At the binary-encounter-Bethe (BEB) theory on G0W0 levels//ωB97X-D3(BJ) level, gaseous Ga(hfac) (name: (hexafluoroacetylacetonato)gallium) (remark: not checked against measurements) shows an electron energy at the peak of the ionization cross section of 103 eV.
At the HSE06 ΔSCF on r2SCAN+rVV10 geometries level, an I atom (bonded to Ti, and to Hf of the surface) of intact adsorbed TiI4 on amorphous HfO₂ bearing 6.7 OH groups per square nanometer (areal coverage of 0.84 per square nanometer) (remark: its lab check passed, but had no case like this; one small patch, and a learned potential made the glass) shows a core-level I 3d5/2 binding energy (from the vacuum level of the adsorbate-free surface, calibrated to one measured line) of 623.51 eV.
According to HSE06, Ag on Zn's site next to Li on Zn's site in wurtzite ZnO (P63mc) (in its lowest form at each charge) (remark: it may have changed its form; not checked against measurements) has a transition level above the valence band top at +2% biaxial strain in the (001) plane (0/-1) of 0.724 eV.
At the r2SCAN level, an O atom (bonded to 1 In and 2 Zn; to 1 In and 3 Zn without the defect; 3.06 Å from the defect) at an O vacancy with one H 3.0 Å away (charge -1; as H on metal; the missing O was bonded to 1 In and 3 Zn; the metals nearest to the vacant site are Zn at 1.4 Å, Zn at 1.5 Å, In at 2.1 Å, Zn at 2.5 Å and Zn at 3.2 Å) in amorphous oxide of In and Zn in the atomic ratio 1:3 (remark: not checked against measurements; a learned potential made the glass; it may ionize in a larger cell; metals trap two of the electrons, and in HSE06 such forms are almost never as stable as charge +1; without the cell's charged background, about 0.2 eV higher per unit of positive charge; with the core hole its sign may differ) shows an initial-state O 1s binding-energy shift (relative to its element's mean in the defect-free film) of -0.34 eV and an initial-state O 1s binding-energy shift (relative to the same atom without the defect) of -0.09 eV.
According to r2SCAN, the B(Ge)-Oᵢ associate in zinc blende Si₀.₅Ge₀.₅ (an ordered alloy, charge -1, Cs symmetry, local vibrational mode: the 11th highest of 11, in a phonon gap) (remark: its lab check passed, but had no case like this) has an isotope shift of the harmonic wavenumber (¹⁸O in place of ¹⁶O at the defect's O) of -2.2 cm-1, an isotope shift of the harmonic wavenumber (¹⁰B in place of ¹¹B at the defect's B) of 1.3 cm-1 and an isotope shift of the harmonic wavenumber (³⁰Si in place of ²⁸Si at a Si 1.59 Å from the defect's O) of -2.6 cm-1.
At the r2SCAN+rVV10 level, a free-standing (111) film of 3 cation layers cut from polar orthorhombic (Pca21) Hf0.5Zr0.5O2 (polar axis c, Hf and Zr in alternate planes, with 4 × (O replaced by 2 F) on each face per 45 Å² cell) (remark: not checked against measurements; it may have no barrier to the lower form; only metastable) shows a polar displacement in the film's middle as a share of the bulk's (along the bulk's direction) of 76 %, a polar displacement of the cations relative to the anions in the film's middle (in-plane magnitude) of 0.193 Å and a polar displacement of the cations relative to the anions in the film's middle (toward the positive face) of 0.116 Å.
According to ωB97M-V/C-PCM//B3LYP-D4, the reaction of HF with In(OH)₂(H₂O)–PH₂ (model compound for InP) that cleaves the In–P linkage in aqueous solution (1 further explicit water, etchant at 1 M, pathway in which the metal is attacked first by the new group) (remark: this method missed its lab check; the metal has fewer neighbors than in many solids, so may react far more easily than its film; the metal may hold too few waters; ωB97M-V's barriers on metals are below measured ones) has a Gibbs energy barrier at 25 °C (largest rise from the reactants or any minimum reached first, even off the path) of 100.5 kJ/mol and a log10 of the Eyring rate per bond in s⁻¹ (25 °C, 1 mol/L of etchant) of -4.8.
According to HSE06, the F(N)-Mn(Ga) associate in wurtzite GaN (P6₃mc) (charge +1, spin 5/2, about Cs symmetry, nucleus: Ga with 4 N at 1.92 to 1.96 Å, 3.08 Å from the atom with the most spin, mean of 2 alike) has a net spin on the atom (in its Voronoi cell) of 0.008 electrons, a net s spin on the atom (in its PAW sphere) of 0.002 electrons, a net p spin on the atom (in its PAW sphere) of 0.002 electrons and a net d spin on the atom (in its PAW sphere) of 0.002 electrons.
According to r2SCAN+rVV10, an MFM capacitor at V = 0 (film: Pca21 Hf₀.₅Zr₀.₅O₂ (001), both electrodes: TiN (111) with Ti termination) (8 cation planes thick, ordered alloy, rock-salt TiN strained to fit the film, abrupt single-domain model, polarization counted from cubic fluorite, with Ta in place of all the outermost cations and 1/2 O added for each outermost cation at its top interface, polarized toward the top interface, planes counted from the interface that the polarization points away from) (remark: not checked against measurements) has an out-of-plane polar cation-anion offset in cation plane 2 of 0.28 Å, an out-of-plane polar cation-anion offset in cation plane 3 of 0.29 Å, an out-of-plane polar cation-anion offset in cation plane 4 of 0.30 Å, an out-of-plane polar cation-anion offset in cation plane 5 of 0.30 Å, an out-of-plane polar cation-anion offset in cation plane 6 of 0.31 Å and an out-of-plane polar cation-anion offset in cation plane 7 of 0.31 Å.
According to HSE06 on r2SCAN geometries, an O atom (neighbours Ga at 1.85 Å (which has 4 O), Ga at 1.85 Å (4 O), Ga at 1.97 Å (5 O); 2.5 Å from the defect) at an O vacancy (charge 0; the missing O was bonded to 3 Ga; nearest metals Ga at 1.5 Å, Ga at 2.0 Å, Ga at 2.1 Å, In at 3.5 Å and Ga at 3.7 Å) in amorphous In-Ga oxide (In:Ga = 1:5) (remark: such values missed their lab check; a learned potential made the glass; the sign means little, as η is near 1) has a quadrupole coupling C_Q of ¹⁷O of 6.05 MHz and a field-gradient asymmetry η of 0.90.
At the ωB97M-V//r2SCAN+rVV10 level, CF on Si(100)-(2×1) bearing an OH–H pair on every dimer in the same-side (non-alternating) arrangement along the row (coverage 0.85 per nm², reacted: its C on 2 Si, inserted into a surface bond, and in the surface 1 Si-Si bond opened) (remark: not checked against measurements; the surface is metastable, as it has a lower form; other products may be lower) shows a reactive adsorption energy from the gas (negative if exothermic) of -3.33 eV.
According to r2SCAN ΔSCF, the B(N)-C(N) associate in hexagonal BN (at the measured lattice, charge -1, atom: C with 3 B at 1.49 to 1.51 Å, part of the defect) (remark: such values missed their lab check) has a core-level C 1s binding-energy shift (relative to C on N's site at charge -1) of 0.78 eV, an initial-state part of the C 1s shift (relative to C on N's site at charge -1) of 1.38 eV and a final-state (screening) part of the C 1s shift (relative to C on N's site at charge -1) of -0.60 eV.